Relaxed structures from a DFT study of Cl on C's site next to Sc on Si's site in SiC (P63mc)

They can include metastable forms and reference structures, such as a clean host or a free molecule. Learned potentials proposed many of the starting structures, and made any amorphous part.

A periodic cell (C199ClScSi199), relaxed in r2SCAN:
400
Lattice="15.3893 0 0 -7.6947 13.3275 0 0 0 20.1545" pbc="T T T"
Si 0 0 -0.001
Si 6.155 0.002 0.002
Si 9.234 0.001 0.003
Si 12.314 -0.001 -0.001
Si -1.537 2.666 0.001
Si 1.538 2.666 0
Si 4.617 2.665 0.002
Si 7.694 2.666 0.003
Si 10.772 2.665 0.003
Si -3.077 5.332 0.003
Si 0 5.332 0.002
Si 3.077 5.332 0.001
Si 6.156 5.331 0.002
Si 9.232 5.331 0.002
Si -4.616 7.997 -0.001
Si -1.539 7.996 0.001
Si 1.538 7.996 0.002
Si 4.616 7.997 0
Si -3.078 10.661 -0.001
Si 0 10.661 0.003
Si 3.078 10.66 0.001
Si 6.156 10.663 -0.001
C 0 0 1.886
C 3.076 0 1.883
C 6.155 0.003 1.892
C 9.232 0.003 1.893
C 12.313 -0.001 1.885
C -1.538 2.667 1.887
C 1.538 2.667 1.886
C 4.618 2.665 1.892
C 7.694 2.666 1.893
C 10.769 2.665 1.893
C -3.078 5.333 1.889
C -0.001 5.332 1.89
C 3.076 5.332 1.888
C 6.157 5.33 1.892
C 9.231 5.331 1.892
C -4.617 7.998 1.885
C -1.54 7.997 1.889
C 1.537 7.997 1.89
C 4.615 7.997 1.886
C 7.694 7.999 1.883
C -6.156 10.663 1.885
C -3.079 10.661 1.885
C -0.002 10.661 1.889
C 3.077 10.661 1.887
C 6.156 10.663 1.886
Si -0.001 1.776 2.516
Si 3.074 1.775 2.513
Si 6.159 1.78 2.527
Si 9.229 1.78 2.528
Si 12.314 1.775 2.514
Si -1.539 4.444 2.519
Si 1.537 4.443 2.519
Si 4.614 4.444 2.517
Si 7.694 4.439 2.527
Si 10.774 4.444 2.518
Si -3.078 7.109 2.519
Si -0.001 7.109 2.521
Si 3.077 7.109 2.519
Si 6.155 7.112 2.513
Si 9.233 7.113 2.513
Si -4.618 9.775 2.516
Si -1.54 9.773 2.519
Si 1.538 9.773 2.519
Si 4.617 9.774 2.516
Si 7.694 9.775 2.516
Si -6.158 12.439 2.516
Si -3.082 12.438 2.513
Si -0.001 12.437 2.518
Si 3.08 12.438 2.514
Si 6.156 12.439 2.517
C -0.001 1.776 4.408
C 3.07 1.774 4.403
C 6.158 1.78 4.432
C 9.227 1.781 4.433
C 12.316 1.774 4.403
C -1.54 4.444 4.413
C 1.537 4.443 4.414
C 4.613 4.445 4.41
C 7.693 4.439 4.432
C 10.773 4.445 4.41
C -3.079 7.11 4.413
C -0.002 7.109 4.415
C 3.076 7.11 4.414
C 6.155 7.117 4.403
C 9.232 7.117 4.402
C -4.62 9.775 4.409
C -1.541 9.774 4.413
C 1.537 9.774 4.413
C 4.618 9.775 4.408
C 7.694 9.777 4.409
C -6.159 12.438 4.409
C -3.086 12.436 4.402
C -0.002 12.437 4.41
C 3.083 12.437 4.403
C 6.156 12.439 4.41
Si 12.313 -0.001 5.034
Si 15.388 0 5.035
Si -1.537 2.665 5.032
Si 1.534 2.664 5.033
Si 4.601 2.664 5.022
Si 10.785 2.664 5.025
Si -3.078 5.333 5.038
Si -0.002 5.332 5.039
Si 3.074 5.333 5.038
Si 6.15 5.345 5.022
Si 9.237 5.346 5.022
Si -4.618 8.001 5.033
Si -1.54 7.997 5.039
Si 1.537 7.998 5.039
Si 4.615 8.002 5.033
Si 7.693 8.002 5.031
Si -6.158 10.663 5.035
Si -3.082 10.661 5.033
Si -0.002 10.661 5.038
Si 3.079 10.661 5.032
Si 6.155 10.664 5.035
Si -4.622 13.326 5.031
Si -1.55 13.317 5.022
Si 1.547 13.318 5.025
Si 7.693 2.667 5.083
C 12.314 -0.001 6.922
C 15.388 -0.001 6.922
C -1.532 2.664 6.915
C 1.528 2.663 6.92
C 4.581 2.659 6.898
C 10.803 2.659 6.899
C -3.077 5.334 6.927
C -0.002 5.332 6.927
C 3.073 5.334 6.928
C 6.144 5.366 6.898
C 9.241 5.367 6.897
C -4.617 8.006 6.92
C -1.541 7.998 6.926
C 1.537 7.998 6.927
C 4.613 8.007 6.92
C 7.693 8.003 6.921
C -3.087 10.658 6.92
C -0.002 10.66 6.927
C 3.083 10.657 6.915
C 6.156 10.664 6.922
C 9.23 10.664 6.923
C -4.624 13.326 6.921
C -1.566 13.303 6.897
C 1.56 13.304 6.899
C 7.69 2.668 7.046
Si 7.691 0.764 7.528
Si 4.608 0.885 7.545
Si 6.043 3.619 7.528
Si 9.34 3.62 7.528
Si 7.693 6.229 7.545
Si 1.533 0.888 7.555
Si 10.777 0.886 7.555
Si 13.853 0.891 7.555
Si -0.004 3.553 7.558
Si 3.051 3.555 7.557
Si 12.335 3.555 7.559
Si -1.538 6.222 7.56
Si 1.533 6.223 7.56
Si 4.603 6.242 7.557
Si 10.783 6.24 7.558
Si -3.08 8.886 7.556
Si -0.002 8.883 7.56
Si 3.076 8.889 7.558
Si 6.153 8.891 7.555
Si 9.233 8.89 7.555
Si -4.622 11.549 7.555
Si -1.551 11.532 7.558
Si 1.55 11.53 7.559
Si 4.616 11.548 7.555
Si 7.692 11.552 7.556
C 7.687 0.606 9.367
C 4.613 0.89 9.445
C 13.857 0.891 9.444
Sc 7.692 2.667 9.436
C 12.37 3.556 9.446
C 5.901 3.701 9.372
C 9.474 3.701 9.367
C 7.692 6.222 9.445
C 1.566 11.499 9.446
C 4.618 11.544 9.444
C 1.533 0.887 9.451
C 10.77 0.89 9.451
C -0.005 3.556 9.451
C 3.017 3.554 9.452
C -1.536 6.224 9.454
C 1.531 6.224 9.454
C 4.586 6.272 9.452
C 10.798 6.27 9.454
C -3.078 8.885 9.45
C -0.003 8.88 9.454
C 3.073 8.888 9.451
C 6.154 8.891 9.451
C 9.232 8.891 9.452
C -4.622 11.549 9.452
C -1.57 11.503 9.454
C 7.693 11.551 9.452
Si 4.556 2.682 10.048
Si 6.112 5.376 10.048
Si 3.069 -0.001 10.07
Si 15.384 -0.001 10.078
Si -1.523 2.661 10.09
Si 1.509 2.665 10.076
Si 10.827 2.692 10.058
Si -3.071 5.332 10.075
Si -0.003 5.331 10.076
Si 3.065 5.338 10.07
Si 9.272 5.371 10.051
Si -4.608 8.018 10.076
Si -1.539 7.996 10.076
Si 1.537 8 10.076
Si 4.603 8.023 10.076
Si 7.692 8.005 10.07
Si -3.092 10.644 10.076
Si 0.002 10.655 10.075
Si 3.09 10.65 10.09
Si 6.154 10.667 10.078
Si 9.228 10.665 10.076
Si -1.554 13.274 10.051
Si 1.543 13.268 10.058
Si 4.632 13.319 10.068
Cl 7.696 2.665 11.912
C 10.822 2.725 11.923
C 1.513 13.255 11.923
C 4.67 13.297 11.933
C 0.013 -0.001 11.967
C -1.534 2.654 11.978
C 1.52 2.667 11.967
C 4.571 2.674 11.957
C -3.072 5.341 11.968
C -0.004 5.332 11.967
C 3.072 5.334 11.964
C 6.126 5.366 11.957
C 9.25 5.367 11.959
C -4.609 8.009 11.968
C -1.54 7.997 11.966
C 1.536 8 11.967
C 4.606 8.012 11.967
C 7.695 8.003 11.966
C -3.084 10.649 11.968
C -6.155 10.662 11.967
C -0.005 10.652 11.968
C 3.091 10.663 11.978
C 6.163 10.651 11.967
C -4.622 13.324 11.966
C -1.562 13.296 11.959
Si 12.284 1.728 12.615
Si -0.011 1.776 12.601
Si 3.029 1.771 12.599
Si -1.54 4.429 12.596
Si 1.528 4.444 12.595
Si 10.787 4.447 12.592
Si 4.598 4.453 12.604
Si -3.071 7.109 12.597
Si -0.002 7.109 12.594
Si 3.072 7.117 12.595
Si 9.247 7.146 12.6
Si 6.136 7.154 12.599
Si -4.619 9.775 12.601
Si -1.536 9.767 12.597
Si 1.55 9.781 12.596
Si 4.613 9.784 12.601
Si 7.693 9.78 12.596
Si -6.161 12.437 12.596
Si -3.104 12.409 12.6
Si 0.004 12.424 12.592
Si 6.174 12.429 12.581
Si 3.106 12.488 12.615
Si 5.872 1.62 12.681
Si 7.689 4.767 12.681
Si 9.843 1.425 12.799
C 0.004 1.774 14.499
C 3.072 1.777 14.495
C 6.136 1.767 14.496
C 9.258 1.763 14.524
C 12.331 1.78 14.514
C -1.537 4.442 14.496
C 1.538 4.442 14.493
C 4.615 4.444 14.497
C 10.774 4.441 14.494
C 7.694 4.465 14.496
C -3.077 7.109 14.495
C 0 7.108 14.492
C 3.077 7.109 14.493
C 6.153 7.114 14.495
C 9.237 7.114 14.496
C -4.617 9.774 14.497
C -1.539 9.773 14.495
C 1.54 9.772 14.496
C 4.621 9.771 14.499
C 7.696 9.774 14.494
C -6.155 12.438 14.494
C -3.082 12.434 14.496
C 0.002 12.439 14.494
C 3.085 12.42 14.514
C 6.161 12.436 14.486
Si -1.528 2.667 15.126
Si 1.531 2.667 15.12
Si 4.595 2.673 15.134
Si 7.706 2.659 15.091
Si 10.799 2.667 15.146
Si -3.072 5.331 15.116
Si -0.003 5.333 15.115
Si 3.069 5.336 15.118
Si 6.138 5.346 15.134
Si 9.257 5.343 15.131
Si -4.611 8 15.12
Si -1.537 7.996 15.116
Si 1.536 7.998 15.115
Si 4.612 8.003 15.12
Si 7.695 8.003 15.12
Si -6.156 10.662 15.117
Si -3.078 10.655 15.12
Si 0.003 10.657 15.116
Si 3.082 10.652 15.126
Si 6.156 10.665 15.115
Si -4.622 13.324 15.12
Si -1.537 13.302 15.131
Si 1.551 13.305 15.146
Si 4.621 13.325 15.118
Si 7.692 13.326 15.115
C 0.001 -0.001 17.006
C 3.078 0 17.007
C 6.155 -0.001 17.01
C -1.533 2.669 17.017
C 1.54 2.667 17.009
C 4.615 2.666 17.011
C 7.693 2.667 16.987
C 10.779 2.669 17.025
C -3.077 5.331 17.008
C 0.001 5.332 17.006
C 3.077 5.331 17.007
C 6.155 5.333 17.011
C 9.235 5.332 17.01
C -4.616 7.997 17.008
C -1.538 7.996 17.006
C 1.539 7.996 17.006
C 4.616 7.995 17.009
C 7.695 7.997 17.007
C -6.156 10.662 17.006
C -3.077 10.661 17.008
C 0 10.661 17.008
C 3.078 10.656 17.017
C 6.157 10.662 17.006
C 1.539 13.32 17.025
C 4.62 13.326 17.011
Si 1.537 0.889 17.636
Si 4.614 0.886 17.64
Si 7.696 0.888 17.638
Si 10.778 0.885 17.644
Si 13.852 0.889 17.638
Si 0.001 3.556 17.641
Si 3.074 3.556 17.641
Si 6.157 3.553 17.636
Si 9.235 3.553 17.638
Si 12.319 3.557 17.647
Si -1.537 6.22 17.637
Si 1.537 6.221 17.637
Si 4.613 6.222 17.641
Si 7.696 6.223 17.64
Si 10.777 6.221 17.641
Si -3.076 8.884 17.638
Si 0 8.884 17.637
Si 3.076 8.883 17.641
Si 6.154 8.887 17.636
Si 9.235 8.886 17.636
Si -4.617 11.549 17.636
Si -1.538 11.546 17.641
Si 1.54 11.543 17.647
Si 4.617 11.549 17.638
Si 7.694 11.551 17.636
C 1.538 0.889 19.53
C 4.616 0.889 19.532
C 7.694 0.892 19.532
C 10.773 0.888 19.536
C 13.852 0.889 19.533
C 0.002 3.557 19.534
C 3.079 3.554 19.534
C 6.156 3.554 19.531
C 9.23 3.553 19.532
C 12.312 3.556 19.539
C -1.539 6.22 19.532
C 1.539 6.22 19.532
C 4.617 6.219 19.534
C 7.694 6.22 19.532
C 10.772 6.219 19.534
C -3.077 8.885 19.531
C 0 8.885 19.532
C 3.077 8.882 19.534
C 6.155 8.885 19.53
C 9.234 8.885 19.53
C 1.538 11.549 19.539
C 4.617 11.549 19.533
C -4.617 11.55 19.53
C -1.539 11.552 19.534
C 7.695 11.551 19.53
Si 3.076 0 20.152
Si 7.694 7.999 20.152
Si -6.157 10.663 20.152
